DFT results

With DFT (PBEsol), we obtain for Re substituting for Al in B2 RhAl (Pm-3m) (1 in 16) a mean density of states in a window of roughly ±0.4 eV centred on EF of 0.490 states/eV per atom, an electron spin polarization in an energy window around EF of 8.28 %, a total magnetization of the cell of 2.654 μB and a largest atomic spin magnetic moment of 1.419 μB.
With optB88-vdW, we obtain for the neutral Pt self-interstitial (Pt_i) in trigonal HfPt4Se10 (P-3m1) (45-atom cell) a mean density of states in a window of roughly ±0.4 eV centred on EF of 0.202 states/eV per atom.
Calculations on a Pd dopant on a Si site (Pd_Si) in tetragonal HfNi2Si2 (I4/mmm) (5.56% Pd) with rev-vdW-DF2 yield a mean density of states in a window of roughly ±0.4 eV centred on EF of 0.580 states/eV per atom.
Calculations on rutile vanadium(IV) oxide with DFT-LDA yield a mean density of states in a window of roughly ±0.4 eV centred on EF of 0.577 states/eV per atom, an electron spin polarization in an energy window around EF of 70.26 % and a largest atomic spin magnetic moment of 1.117 μB.
Calculations on a Zr dopant on a W site (Zr_W) in hexagonal tungsten monocarbide (P-6m2) (1 in 18) with DFT (r2SCAN) yield a mean density of states in a window of roughly ±0.4 eV centred on EF of 0.241 states/eV per atom.
Calculations on Pb substituting for In in Sc6In2O (Fm-3m) (1 in 8) with DFT (r2SCAN) yield a mean density of states in a window of roughly ±0.4 eV centred on EF of 1.050 states/eV per atom.
Calculations on Mo substituting for V in A15 V3Sn (Pm-3n) (16.7% Mo) with DFT (r2SCAN) yield a mean density of states in a window of roughly ±0.4 eV centred on EF of 1.073 states/eV per atom.
With hybrid DFT (HSE06), we obtain for tetragonal LaNi4Zn2 (I4/mmm) a mean density of states in a window of roughly ±0.4 eV centred on EF of 0.421 states/eV per atom.
Calculations on a W dopant on a Hf site (W_Hf) in tetragonal HfCoGe2 (P4/nmm) (1 in 8) with DFT (r2SCAN) yield a mean density of states in a window of roughly ±0.4 eV centred on EF of 0.484 states/eV per atom.
Calculations on a neutral Ti-on-Zr antisite defect (Ti_Zr) in tetragonal CrTi2ZrN4 (P4/mmm) (32-atom cell) with DFT (r2SCAN) yield a mean density of states in a window of roughly ±0.4 eV centred on EF of 0.406 states/eV per atom, an electron spin polarization in an energy window around EF of 3.15 % and a largest atomic spin magnetic moment of 2.697 μB.
With r2SCAN+rVV10, we obtain for La2Ru3CoGa4 (P-4m2) a mean density of states in a window of roughly ±0.4 eV centred on EF of 0.649 states/eV per atom.
Calculations on an In dopant on a Mg site (In_Mg) in cubic SrCa3Mg (Pm-3m) (1 in 6) with MS0 yield a mean density of states in a window of roughly ±0.4 eV centred on EF of 0.908 states/eV per atom.
With BEEF-vdW, we obtain for a Ti dopant on a Hf site (Ti_Hf) in cubic HfRhCuZn (F-43m) (1 in 8) a mean density of states in a window of roughly ±0.4 eV centred on EF of 0.660 states/eV per atom.
Calculations on a neutral P vacancy defect (Vac_P) (site 2 of 2) in rhombohedral zirconium monophosphide (ZrP) (R3m) (28-atom cell) with hybrid DFT (HSE06) yield a mean density of states in a window of roughly ±0.4 eV centred on EF of 0.280 states/eV per atom.
Calculations on Ta substituting for Hf (8-fold site) in Hf5In3 (P63/mcm) (1 in 20) with r2SCAN+SOC yield a mean density of states in a window of roughly ±0.4 eV centred on EF of 0.736 states/eV per atom.
Calculations on a neutral Sn-on-Ge antisite defect (Sn_Ge) (site 5 of 6) in trigonal ordered Sn0.25Ge0.75 (P3m1) (32-atom cell) with DFT (PBEsol) yield a mean density of states in a window of roughly ±0.4 eV centred on EF of 0.173 states/eV per atom.
Calculations on a neutral Al-on-Ni antisite defect (Al_Ni) (13-fold site) in tetragonal RuPtNi2Al2 (P4mm) (24-atom cell) with v2-sregTM yield a mean density of states in a window of roughly ±0.4 eV centred on EF of 0.764 states/eV per atom.
Calculations on Mg19Sn2In3 (P1) (far pair) with DFT (r2SCAN) yield a mean density of states in a window of roughly ±0.4 eV centred on EF of 0.382 states/eV per atom.
With hybrid DFT (HSE06), we obtain for orthorhombic PtPd5GeSi2 (Amm2) a mean density of states in a window of roughly ±0.4 eV centred on EF of 0.173 states/eV per atom.
With DFT (PBEsol), we obtain for a neutral Ti vacancy (site 1 of 4) in ZrNbTi6Si8 (P2/m) (32-atom cell) a mean density of states in a window of roughly ±0.4 eV centred on EF of 0.641 states/eV per atom.
With r2SCAN+SOC, we obtain for a neutral Zn vacancy (next to 3 Pd and 9 Zn) in PdZn5 (P-62m) (36-atom cell) a mean density of states in a window of roughly ±0.4 eV centred on EF of 0.268 states/eV per atom.
Calculations on a neutral Nb vacancy defect (Vac_Nb) in tetragonal ordered Ta0.6Nb0.4 (I4/mmm) (25-atom cell) with hybrid DFT (HSE06) yield a mean density of states in a window of roughly ±0.4 eV centred on EF of 1.124 states/eV per atom.
Calculations on Au substituting for Pd (next to 4 Hf and 8 Pd) in ScHfPd6 (P4/mmm) (1 in 24) with HISS (remark: doubtful: the average over energy may be far from the value at the Fermi level itself, and can even change the other way) yield a mean density of states in a window of roughly ±0.4 eV centred on EF of 0.131 states/eV per atom.
With AM05, we obtain for an Au dopant on a Pt site (Au_Pt) in orthorhombic MoPtNi2 (Pnma) (1 in 8) a mean density of states in a window of roughly ±0.4 eV centred on EF of 0.800 states/eV per atom.